Calculated properties

With LAK + Landauer transport, we obtain for Zn at the Σ5 [001] symmetric tilt grain boundary with (210) boundary plane in fcc Cu (solute in place of Cu, solute density per area 3.5 nm⁻²) (remark: the same calculation in r2SCAN missed its lab check on pure metals' clean boundaries; may not be converged) an added area-specific resistance vs. the undoped boundary of -0.013 fΩ m², a specific resistance of 0.132 fΩ m², an average reflection probability R of 13.2 % and a Landauer–Büttiker conductance per unit area of 1.002 ×10¹⁵ S/m². Calculations on C at the asymmetric 35.4° grain boundary (1 -4 1)/(-11 -4 5) (Σ27) in bcc Mo (lowest-energy decoration found, 3.17 solute atoms per nm²) with PBEsol + Landauer transport (remark: the same calculation in r2SCAN missed its lab check on pure metals' clean boundaries; the solute changed the boundary's structure) yield an added area-specific resistance vs. the undoped boundary of 0.101 fΩ m², a specific resistance of 1.01 fΩ m², an average reflection probability R for electrons incident from the (1 -4 1) grain of 56.3 %, an average reflection probability R for electrons incident from the (-11 -4 5) grain of 55.7 % and a Landauer–Büttiker conductance per unit area of 0.5544 ×10¹⁵ S/m². Calculations on Ag at the (10-12)[1-210] symmetric tilt grain boundary in hcp Ru (solute in place of Ru, solute density per area 1.46 nm⁻²) with PBEsol + Landauer transport (remark: the same calculation in r2SCAN missed its lab check on pure metals' clean boundaries; may not be converged) yield an added area-specific resistance vs. the undoped boundary of 0.007 fΩ m², a specific resistance of 0.551 fΩ m², an average reflection probability R of 48.9 % and a Landauer–Büttiker conductance per unit area of 0.8864 ×10¹⁵ S/m².